Simulation summary

We ran DFT-PBE on a Nb substitutional on W in WMoO₆ (P4mm) (1 in every 4 substituted) and found that its unit cell dimension a is 5.346 angstrom, its unit cell dimension c is 4.093 angstrom, its doped-site bond distance d_avg, averaged over the 5 nearest neighbours is 1.943 angstrom and its change in average atomic volume is 1.199 %. We ran DFT-PBE on a neutral Sb-on-In antisite (site 2 of 3) in In₃Al₃As₅Sb (Cm) (36-atom supercell) and found that its average nearest-neighbor outward relaxation at the defect site is 0.093 angstrom and its maximum change in position of a host atom is 0.205 angstrom. We ran DFT-PBEsol on a L10-ordered MnGa(1 1 0) slab (slab thickness = 7.7 Å) and found that its mean density of states in a window of roughly ±0.2 eV centred on E_F is 0.850 states/eV per atom, its near-E_F spin polarization is -23.01 % and its highest spin moment of any atom is 3.390 Bohr magnetons. When a neutral Na vacancy in Na2Cu2TeO6 (C2/m) (33-atom cell, from the pure elements) is calculated with DFT-r2SCAN, the energy of formation is 3.98 eV.